{"formula": "PbZnSSe", "sg": "P63mc, no. 186", "xc": "MACE-MPA-0 (machine-learned potential)", "E_form [eV/atom]": -0.53}
{"formula": "NaTi2Cl6", "sg": "P-31m, no. 162", "xc": "SevenNet-0 (machine-learned potential)", "E_form [eV/atom]": -1.69}
{"formula": "CaSbO3", "sg": "R-3, no. 148", "xc": "PBEsol+D3(BJ)", "remark": "doubtful: it includes the strain energy of another functional's geometry", "E_form [eV/atom]": -2.17}
{"formula": "NbZr2Te3SSe2", "sg": "Cm, no. 8", "xc": "optPBE-vdW", "E_form [eV/atom]": -1.00}
{"formula": "TlHgSbBr6", "sg": "P312", "xc": "GGA-PBEsol", "E_form [eV/atom]": -0.73}
{"formula": "V5S2", "sg": "I4/mmm, no. 139", "xc": "r2SCAN+D3(BJ)", "E_form [eV/atom]": -0.66}
{"formula": "C14H4S12", "sg": "P21", "xc": "r2SCAN+D4", "remark": "doubtful: it includes the strain energy of another functional's geometry", "E_form [eV/atom]": 0.23}
{"formula": "RbHfBr3", "sg": "P63/mmc", "xc": "GGA-PBEsol", "E_form [eV/atom]": -1.40}
{"formula": "PbReF6", "sg": "R-3, no. 148", "xc": "vdW-DF", "remark": "doubtful: it includes the strain energy of another functional's geometry", "E_form [eV/atom]": -2.46}
{"formula": "LiAgAuTaTe4", "sg": "P222, no. 16", "xc": "GAM", "remark": "doubtful: it includes the strain energy of another functional's geometry", "E_form [eV/atom]": -0.19}
{"formula": "Hf3ZrC2", "sg": "Pm, no. 6", "xc": "revTPSS", "remark": "doubtful: it includes the strain energy of another functional's geometry", "E_form [eV/atom]": -0.78}
{"formula": "TaCoNi2", "sg": "Pmmn", "xc": "SevenNet-l3i5 (machine-learned potential)", "E_form [eV/atom]": -0.35}
{"formula": "CrCu4", "sg": "P-1, no. 2", "xc": "GGA-PBEsol", "remark": "not the ground state", "E_form [eV/atom]": 0.20}
{"formula": "Ti2WGe2", "sg": "P4/mbm, no. 127", "xc": "SOGGA", "E_form [eV/atom]": -0.59}
{"formula": "BAl2Sb2As", "sg": "P3m1", "xc": "r2SCAN+SOC", "remark": "doubtful: it includes the strain energy of another functional's geometry", "E_form [eV/atom]": 0.19}
{"formula": "TaPd2Cu", "sg": "I4/mmm, no. 139", "xc": "HSE", "E_form [eV/atom]": -0.41}
{"formula": "Sc5SbBi4", "sg": "Immm, no. 71", "xc": "BEEF-vdW", "remark": "doubtful: it includes the strain energy of another functional's geometry", "E_form [eV/atom]": -0.66}
{"formula": "Cd4S3Se", "sg": "Pc, no. 7", "xc": "PET-OMat-S (machine-learned potential)", "E_form [eV/atom]": -0.64}
{"formula": "Cd2Pt6Si", "sg": "C2/m, no. 12", "xc": "HSE", "remark": "doubtful: it includes the strain energy of another functional's geometry", "E_form [eV/atom]": -0.48}
{"formula": "GeCO4", "sg": "I-4, no. 82", "xc": "vdW-DF-cx", "E_form [eV/atom]": -1.40}
{"formula": "InAlBAs3", "sg": "P3m1, no. 156", "case": "P3m1 ordering, 50% unlike pairs", "xc": "GAM", "remark": "doubtful: it includes the strain energy of another functional's geometry", "E_form [eV/atom]": 0.34}
{"formula": "Fe2NiSn3", "sg": "Cmmm, no. 65", "xc": "BEEF-vdW", "E_form [eV/atom]": -0.02}
{"formula": "Ta4Rh", "sg": "I4/m, no. 87", "xc": "RPA@r2SCAN", "E_form [eV/atom]": -0.23}
{"formula": "BePb3S2Se2", "sg": "R3m, no. 160", "xc": "GGA-PBEsol", "E_form [eV/atom]": -0.37}
{"formula": "dinickel germanide", "sg": "P63/mmc, no. 194", "xc": "PET-OMat-S (machine-learned potential)", "E_form [eV/atom]": -0.28, "experiment": "Ni2Ge (Pnma): formation enthalpy = -111 kJ/mol, or -0.383 eV/atom"}
{"formula": "Pb2Hg2S3Te", "sg": "R3m, no. 160", "xc": "PET-MAD-S 1.6 (machine-learned potential)", "E_form [eV/atom]": -0.30}
{"formula": "Ti3RuCoCu", "sg": "I4/mmm, no. 139", "case": "I4/mmm ordering, 100% unlike pairs", "xc": "MS-PBEl", "remark": "doubtful: it includes the strain energy of another functional's geometry", "E_form [eV/atom]": -0.44}
{"formula": "SnTiH6", "sg": "Fm-3m, no. 225", "xc": "r²SCAN", "E_form [eV/atom]": 0.34}
{"formula": "Ru3Ni5", "sg": "Cmmm, no. 65", "xc": "SevenNet-l3i5 (machine-learned potential)", "E_form [eV/atom]": 0.12}
{"formula": "FeAu9Cu2", "sg": "P4/mmm, no. 123", "xc": "PET-OMat-S (machine-learned potential)", "E_form [eV/atom]": 0.03}
{"formula": "LiTi2PbO6", "sg": "C2/c, no. 15", "xc": "GGA-PBEsol", "E_form [eV/atom]": -2.42}
{"formula": "Na2BaPb2Te4", "sg": "C2/m, no. 12", "xc": "AM05", "remark": "doubtful: it includes the strain energy of another functional's geometry", "E_form [eV/atom]": -0.79}